## RuPtCuAl3 (I4/mmm)
optB86b-vdW results
remark: doubtful: it includes the strain energy of another functional's geometry
energy relative to the composition-weighted average of Ru2CuAl3 and Pt2CuAl3 in their P4/mmm forms: -35.35 meV atom⁻¹

## Na3Ag2AuCl6 (C2/m, #12)
PBEsol results
mean distance d_avg of the 6 nearest atoms from the Na site: 2.778 Å

## Au2AgZn (P4/mmm), at 16 GPa
r2SCAN results
volume: 15 A^3/atom

## Al4PAs2Sb (R3m, #160)
GFN1-xTB (tight binding) results
remark: without LO-TO splitting
highest phonon wavenumber at q = 0 (without LO–TO splitting): 408 cm-1

## Ag2ZnPbTe4 (I-42m), at 3 GPa
r²SCAN+D3(BJ) results
DOS within ~0.2 eV of E_F: 0.249 states/eV per atom

## Sr2PtO4 (Cmmm, #65)
r2SCAN results
E_f: -2.1 eV/atom

## Hg4MgSe2Te3 (Imm2, #44)
N12-SX results
calculated band gap: 0.2 eV

## CaMg2Sb2 (P-3m1, #164), at a pressure of 8 GPa
HSE06@PBE results
calculated band gap: 1.0 eV

## Ti6Nb2VZn3 (Cmmm), -2.4% biaxial strain in the (001) plane
PBEsol results
volume: 15 A^3/atom

## Ag2GeSe2Te (Imm2, #44)
HSE06 results
remark: doubtful
calculated lowest direct bandgap: 0.378 eV

## TaV2S5Se (P3m1, #156)
LDA results
total magnetic moment per atom: 0.0 μB/atom

## Hf3Rh (Fm-3m, #225), lattice parameters set to Nb3Rh values
BEEF-vdW results
lowest optical-branch frequency at the BZ center (negative for an imaginary mode): 143.2 cm-1